First-principles data

a free-standing (001) film of 6 cation layers cut from polar orthorhombic (Pca21) Hf0.5Zr0.5O2, polar axis c, Hf and Zr in alternate planes, with 1 × (3 O replaced by 2 N) on each face per 26 Å² cell, faces named by its polarization as cut / r²SCAN+rVV10 (remark: not checked against measurements; the film left that phase as it relaxed, and what it became depends on the search; the k-mesh can miss a band edge) / ionisation energy at the polarisation's negative face 5.41 eV / electron affinity E_vac − E_C on the side with positive bound polarization charge 4.01 eV / E_vac − E_CBM at the negative polar face 2.56 eV / theoretical band gap E_g (counting any surface states) 2.86 eV
unsupported (001) nanosheet comprising 2 cationic layers of orthorhombic Pca21-HfO2, polar axis c, with 2 H2O taken up on each face per 26 Å² cell / HSE06 on r²SCAN+rVV10 geometries (remark: this method missed its lab check; it may have no barrier to the lower form; sensitive to the arrangement of H; only metastable; the k-mesh can miss a band edge) / IP (bulk VBM, P⁺ surface) 6.18 eV / ionisation energy I from bulk E_v at the surface with negative bound charge 6.62 eV